DFT results

MnMg14CuO16 [Pmmm, orthorhombic] | r²SCAN+U | quadrupole coupling size (Mn) 7.78 MHz | highest NQR line (Mn) 2.14 MHz
Cu3LaCs2F12 [R-3m, rhombohedral] | r²SCAN | quadrupole coupling size (La) 105 MHz | highest NQR line (La) 22.6 MHz | field gradient Vzz (Cu) 15.2 ×10²¹ V/m² | field gradient's asymmetry (Cu) 0.05 | quadrupole coupling size (Cu) 80.6 MHz | highest NQR line (Cu) 40.3 MHz
TaSc2B6 [P6/mmm, hexagonal] | r²SCAN | quadrupole coupling size (Ta) 1207 MHz | highest NQR line (Ta) 259 MHz | field gradient Vzz (B) 0.33 ×10²¹ V/m² | field gradient's asymmetry (B) 0.87 | quadrupole coupling size (B) 0.326 MHz | highest NQR line (B) 0.183 MHz
WTiMnO6 [P-31c, trigonal] | r²SCAN+U | quadrupole coupling size (O) 1.53 MHz | highest NQR line (O) 0.418 MHz
RuReV4 [P4/mmm, tetragonal] | r²SCAN | quadrupole coupling size (Ru) 39.5 MHz | highest NQR line (Ru) 11.8 MHz
GaCuCoLa2 [P2_1/m, monoclinic] | r²SCAN | quadrupole coupling size (Cu) 16.0 MHz | highest NQR line (Cu) 8.88 MHz | field gradient Vzz (Ga) 4.80 ×10²¹ V/m² | field gradient's asymmetry (Ga) 0.81 | quadrupole coupling size (Ga) 19.8 MHz | highest NQR line (Ga) 11.0 MHz
Pd2HoGe [Pnma, orthorhombic] | r²SCAN | quadrupole coupling size (Ge) 25.1 MHz | highest NQR line (Ge) 4.04 MHz
Li2BH6N [R-3, rhombohedral] | r²SCAN | quadrupole coupling size (N) 3.59 MHz | highest NQR line (N) 3.45 MHz
CeCrSbO6 [P-31c] | r²SCAN+U | quadrupole coupling size (Sb) 47.0 MHz | highest NQR line (Sb) 14.1 MHz | field gradient Vzz (O) -6.77 ×10²¹ V/m² | field gradient's asymmetry (O) 0.91 | quadrupole coupling size (O) 4.19 MHz | highest NQR line (O) 1.12 MHz
C12H8BrCuN2 [P-1, triclinic] | r²SCAN+rVV10 | quadrupole coupling size (Br) 96.2 MHz | highest NQR line (Br) 54.6 MHz
IrNa4O4 [I4/m, tetragonal] | r²SCAN | quadrupole coupling size (O) 4.61 MHz | highest NQR line (O) 1.36 MHz
Nb2Ac3N5S2 [I4/mmm, tetragonal] | r²SCAN | quadrupole coupling size (S) 4.77 MHz | highest NQR line (S) 2.39 MHz
CaPdPtAl5 [Imm2] | r²SCAN | quadrupole coupling size (Pd) 24.2 MHz | highest NQR line (Pd) 6.48 MHz
ZnNi2Sr [R3m, rhombohedral] | r²SCAN | quadrupole coupling size (Zn) 27.5 MHz | highest NQR line (Zn) 8.25 MHz
ScMg2Ag3 [P4/mmm] | r²SCAN | quadrupole coupling size (Mg) 0.313 MHz | highest NQR line (Mg) 0.094 MHz
CuPd4Co [P4/mmm, tetragonal] | r²SCAN | quadrupole coupling size (Cu) 4.77 MHz | highest NQR line (Cu) 2.38 MHz
TaTiAlO6 [P-31c, trigonal] | r²SCAN | quadrupole coupling size (Ti) 10.8 MHz | highest NQR line (Ti) 2.32 MHz | field gradient Vzz (Ta) -5.39 ×10²¹ V/m² | field gradient's asymmetry (Ta) 0.00 | quadrupole coupling size (Ta) 413 MHz | highest NQR line (Ta) 88.6 MHz
C14H13BrF4N2O [P-1] | r²SCAN+rVV10 | quadrupole coupling size (Br) 643 MHz | highest NQR line (Br) 322 MHz
AlAcLi2O4 [I-42m, tetragonal] | r²SCAN | quadrupole coupling size (Al) 0.500 MHz | highest NQR line (Al) 0.150 MHz | field gradient Vzz (Ac) -9.37 ×10²¹ V/m² | field gradient's asymmetry (Ac) 0.00 | field gradient Vzz (O) -0.93 ×10²¹ V/m² | field gradient's asymmetry (O) 0.82
InK3Rb2I6 [C2/m, monoclinic] | r²SCAN+rVV10 | quadrupole coupling size (In) 7.08 MHz | highest NQR line (In) 1.13 MHz
Al2Au2MgSr [P-3m1, trigonal] | r²SCAN | quadrupole coupling size (Mg) 3.37 MHz | highest NQR line (Mg) 1.01 MHz | field gradient Vzz (Al) 2.30 ×10²¹ V/m² | field gradient's asymmetry (Al) 0.00 | quadrupole coupling size (Al) 8.15 MHz | highest NQR line (Al) 2.44 MHz
double perovskite UCaSr2O6 | r²SCAN | quadrupole coupling size (Ca) 0.741 MHz | highest NQR line (Ca) 0.146 MHz | field gradient Vzz (U) 11.1 ×10²¹ V/m² | field gradient's asymmetry (U) 0.49
Ir2ZrMg2 [Cmmm, orthorhombic] | r²SCAN | quadrupole coupling size (Zr) 5.51 MHz | highest NQR line (Zr) 1.53 MHz
Sc2MgCBi [P4/mmm] | r²SCAN | quadrupole coupling size (Bi) 130 MHz | highest NQR line (Bi) 21.6 MHz
CuIrLi2H6 [P-3m1, trigonal] | r²SCAN | quadrupole coupling size (Cu) 56.0 MHz | highest NQR line (Cu) 28.0 MHz | field gradient Vzz (H) 1.09 ×10²¹ V/m² | field gradient's asymmetry (H) 0.21 | quadrupole coupling size (H) 0.075 MHz | highest NQR line (H) 0.060 MHz
Ru2KP2 [I4/mmm, tetragonal] | r²SCAN | quadrupole coupling size (Ru) 83.1 MHz | highest NQR line (Ru) 24.9 MHz | field gradient Vzz (P) -1.08 ×10²¹ V/m² | field gradient's asymmetry (P) 0.00
PbCaRb2Cl6 [P2_1/c, monoclinic] | r²SCAN+rVV10 | quadrupole coupling size (Ca) 0.318 MHz | highest NQR line (Ca) 0.066 MHz | field gradient Vzz (Pb) -1.83 ×10²¹ V/m² | field gradient's asymmetry (Pb) 0.99
CrGaSe3 [Pnma, orthorhombic] | r²SCAN | quadrupole coupling size (Cr) 3.62 MHz | highest NQR line (Cr) 1.90 MHz
Zn2HfSc [P4/mmm, tetragonal] | r²SCAN | quadrupole coupling size (Hf) 787 MHz | highest NQR line (Hf) 169 MHz | field gradient Vzz (Zn) 1.78 ×10²¹ V/m² | field gradient's asymmetry (Zn) 0.70 | quadrupole coupling size (Zn) 5.25 MHz | highest NQR line (Zn) 1.46 MHz
VEuCsS4 [P2_1/m, monoclinic] | r²SCAN+rVV10 | quadrupole coupling size (Eu) 183 MHz | highest NQR line (Eu) 50.7 MHz | field gradient Vzz (V) -2.09 ×10²¹ V/m² | field gradient's asymmetry (V) 0.58 | quadrupole coupling size (V) 2.63 MHz | highest NQR line (V) 0.544 MHz
TiAlMg30O32 [P4/mmm, tetragonal] | r²SCAN+U | quadrupole coupling size (Ti) 23.3 MHz | highest NQR line (Ti) 5.00 MHz
DyCsGeI6 [P312, trigonal] | r²SCAN+rVV10 | quadrupole coupling size (Ge) 3.05 MHz | highest NQR line (Ge) 0.509 MHz | field gradient Vzz (I) -20.5 ×10²¹ V/m² | field gradient's asymmetry (I) 0.79 | quadrupole coupling size (I) 341 MHz | highest NQR line (I) 93.2 MHz